DFT results

LaAg2Si2 [I4/mmm] | DFT-PBEsol | compression modulus 106 GPa